Simulation summary

PbMoCl6 (C2/c) was studied in r2SCAN+U+rVV10 shifted to the HSE06 gap, where its calculated optical absorption onset relative to Eg equals 0.07 eV, its threshold energy for direct absorption of 10 per micrometer equals 2.43 eV, its absorption coefficient at 589 nm from direct transitions equals 0.28 per μm and its ideal solar cell efficiency for a 0.5 μm thick absorber with direct absorption only equals 21.0 %. AmI₂ (P2₁/c) was studied in r2SCAN+rVV10 shifted to the HSE06 gap, where its calculated optical absorption onset relative to Eg equals 0.14 eV, its threshold energy for direct absorption of 10 per micrometer equals 2.74 eV, its absorption coefficient at 589 nm from direct transitions equals 0.00 per μm and its ideal solar cell efficiency for a 0.5 μm thick absorber with direct absorption only equals 11.6 %. Li₄PaSe₄ (C2/m) was studied in r2SCAN shifted to the HSE06 gap, where its calculated optical absorption onset relative to Eg equals 0.36 eV, its threshold energy for direct absorption of 10 per micrometer equals 4.95 eV, its absorption coefficient at 589 nm from direct transitions equals 0.00 per μm and its ideal solar cell efficiency for a 0.5 μm thick absorber with direct absorption only equals 3.4 %. NiO₄Sb (Imma) was studied in r2SCAN+U shifted to the HSE06 gap, where its calculated optical absorption onset relative to Eg equals 0.35 eV, its threshold energy for direct absorption of 10 per micrometer equals 2.72 eV, its absorption coefficient at 589 nm from direct transitions equals 0.00 per μm and its ideal solar cell efficiency for a 0.5 μm thick absorber with direct absorption only equals 8.2 %. Within r2SCAN shifted to the HSE06 gap, 6H-perovskite Ba₃O₉Ru₂Zn is found to have a calculated optical absorption onset relative to Eg of 0.09 eV, a threshold energy for direct absorption of 10 per micrometer of 2.96 eV, an absorption coefficient at 589 nm from direct transitions of 0.00 per μm and an ideal solar cell efficiency for a 0.5 μm thick absorber with direct absorption only of 6.8 %. I₆Pb₂Sr (C2/m) was studied in r2SCAN shifted to the HSE06 gap + spin-orbit coupling, where its calculated optical absorption onset relative to Eg equals 0.03 eV, its threshold energy for direct absorption of 10 per micrometer equals 3.03 eV, its absorption coefficient at 589 nm from direct transitions equals 0.00 per μm and its ideal solar cell efficiency for a 0.5 μm thick absorber with direct absorption only equals 9.2 %. AsS₃Sr (P1) was studied in r2SCAN+rVV10 shifted to the HSE06 gap, where its calculated optical absorption onset relative to Eg equals 0.11 eV, its threshold energy for direct absorption of 10 per micrometer equals 3.17 eV, its absorption coefficient at 589 nm from direct transitions equals 0.00 per μm and its ideal solar cell efficiency for a 0.5 μm thick absorber with direct absorption only equals 9.3 %. Within r2SCAN+rVV10 shifted to the HSE06 gap, CrCsTe₃Zn (P2₁/m) is found to have a calculated optical absorption onset relative to Eg of 0.30 eV, a threshold energy for direct absorption of 10 per micrometer of 1.67 eV, an absorption coefficient at 589 nm from direct transitions of 18 per μm and an ideal solar cell efficiency for a 0.5 μm thick absorber with direct absorption only of 20.4 %. Within r2SCAN shifted to the HSE06 gap, AgF₈Hg₂Y (I422) is found to have a calculated optical absorption onset relative to Eg of 0.94 eV, a threshold energy for direct absorption of 10 per micrometer of 5.98 eV, an absorption coefficient at 589 nm from direct transitions of 0.00 per μm and an ideal solar cell efficiency for a 0.5 μm thick absorber with direct absorption only of 2.7 %. Within r2SCAN shifted to the HSE06 gap, MnSe₅Zn₄ (R3m) is found to have a calculated optical absorption onset relative to Eg of 0.08 eV, a threshold energy for direct absorption of 10 per micrometer of 3.48 eV, an absorption coefficient at 589 nm from direct transitions of 0.00 per μm and an ideal solar cell efficiency for a 0.5 μm thick absorber with direct absorption only of 10.9 %. Within r2SCAN shifted to the HSE06 gap, CaN₂Th (I4₁/amd) is found to have a calculated optical absorption onset relative to Eg of 0.50 eV, a threshold energy for direct absorption of 10 per micrometer of 2.88 eV, an absorption coefficient at 589 nm from direct transitions of 0.92 per μm and an ideal solar cell efficiency for a 0.5 μm thick absorber with direct absorption only of 16.1 %. CdCl₆RbRu (C2) was studied in r2SCAN+rVV10 shifted to the HSE06 gap, where its calculated optical absorption onset relative to Eg equals 0.02 eV, its threshold energy for direct absorption of 10 per micrometer equals 3.95 eV, its absorption coefficient at 589 nm from direct transitions equals 1.4 per μm and its ideal solar cell efficiency for a 0.5 μm thick absorber with direct absorption only equals 10.8 %. Within r2SCAN+rVV10 shifted to the HSE06 gap, Au₂NaRb₃Sb₂ (Pm) is found to have a calculated optical absorption onset relative to Eg of 0.41 eV, a threshold energy for direct absorption of 10 per micrometer of 2.24 eV, an absorption coefficient at 589 nm from direct transitions of 3.0 per μm and an ideal solar cell efficiency for a 0.5 μm thick absorber with direct absorption only of 23.5 %. Within r2SCAN+U shifted to the HSE06 gap, Fe₄Mo₆O₂₄Zn₃ (P1̄) is found to have a calculated optical absorption onset relative to Eg of 0.34 eV, a threshold energy for direct absorption of 10 per micrometer of 3.70 eV, an absorption coefficient at 589 nm from direct transitions of 2.4 per μm and an ideal solar cell efficiency for a 0.5 μm thick absorber with direct absorption only of 20.0 %. Co₅MgMnO₁₂ (P1) was studied in r2SCAN+U+rVV10 shifted to the HSE06 gap, where its calculated optical absorption onset relative to Eg equals 0.05 eV, its threshold energy for direct absorption of 10 per micrometer equals 2.78 eV, its absorption coefficient at 589 nm from direct transitions equals 0.00 per μm and its ideal solar cell efficiency for a 0.5 μm thick absorber with direct absorption only equals 9.8 %. AuCl₆HgRb₂ (C2/m) was studied in r2SCAN+rVV10 shifted to the HSE06 gap, where its calculated optical absorption onset relative to Eg equals 0.28 eV, its threshold energy for direct absorption of 10 per micrometer equals 1.50 eV, its absorption coefficient at 589 nm from direct transitions equals 0.00 per μm and its ideal solar cell efficiency for a 0.5 μm thick absorber with direct absorption only equals 9.2 %. Within r2SCAN shifted to the HSE06 gap, Bi₂Rh₂VY (Pmn2₁) is found to have a calculated optical absorption onset relative to Eg of 0.50 eV, a threshold energy for direct absorption of 10 per micrometer of 1.57 eV, an absorption coefficient at 589 nm from direct transitions of 67 per μm and an ideal solar cell efficiency for a 0.5 μm thick absorber with direct absorption only of 19.9 %. O₆ScSr₂W (R3̄) was studied in r2SCAN+U shifted to the HSE06 gap, where its calculated optical absorption onset relative to Eg equals 0.55 eV, its threshold energy for direct absorption of 10 per micrometer equals 1.48 eV, its absorption coefficient at 589 nm from direct transitions equals 5.4 per μm and its ideal solar cell efficiency for a 0.5 μm thick absorber with direct absorption only equals 14.5 %. Within r2SCAN shifted to the HSE06 gap, Rb3RhO3 (Cmcm) is found to have a calculated optical absorption onset relative to Eg of 0.21 eV, a threshold energy for direct absorption of 10 per micrometer of 3.98 eV, an absorption coefficient at 589 nm from direct transitions of 0.00 per μm and an ideal solar cell efficiency for a 0.5 μm thick absorber with direct absorption only of 4.5 %. Within r2SCAN shifted to the HSE06 gap, beta-Na₂S₂ (P6₃/mmc) is found to have a calculated optical absorption onset relative to Eg of 0.03 eV, a threshold energy for direct absorption of 10 per micrometer of 3.82 eV, an absorption coefficient at 589 nm from direct transitions of 0.00 per μm and an ideal solar cell efficiency for a 0.5 μm thick absorber with direct absorption only of 14.4 %. Within r2SCAN shifted to the HSE06 gap, SnNbF6 (C2/m) is found to have a calculated optical absorption onset relative to Eg of 0.21 eV, a threshold energy for direct absorption of 10 per micrometer of 6.60 eV, an absorption coefficient at 589 nm from direct transitions of 0.00 per μm and an ideal solar cell efficiency for a 0.5 μm thick absorber with direct absorption only of 5.2 %. Ag₂BeO₄Si (Pca2₁) was studied in r2SCAN shifted to the HSE06 gap, where its calculated optical absorption onset relative to Eg equals 0.83 eV, its threshold energy for direct absorption of 10 per micrometer equals 4.82 eV, its absorption coefficient at 589 nm from direct transitions equals 0.00 per μm and its ideal solar cell efficiency for a 0.5 μm thick absorber with direct absorption only equals 3.3 %. Within r2SCAN+rVV10 shifted to the HSE06 gap, CeCs₂S₃ (Cmcm) is found to have a calculated optical absorption onset relative to Eg of 0.03 eV, a threshold energy for direct absorption of 10 per micrometer of 2.52 eV, an absorption coefficient at 589 nm from direct transitions of 0.00 per μm and an ideal solar cell efficiency for a 0.5 μm thick absorber with direct absorption only of 15.9 %. Se₃Sr (Aea2) was studied in r2SCAN+rVV10 shifted to the HSE06 gap, where its calculated optical absorption onset relative to Eg equals 0.14 eV, its threshold energy for direct absorption of 10 per micrometer equals 2.43 eV, its absorption coefficient at 589 nm from direct transitions equals 4.6 per μm and its ideal solar cell efficiency for a 0.5 μm thick absorber with direct absorption only equals 27.0 %.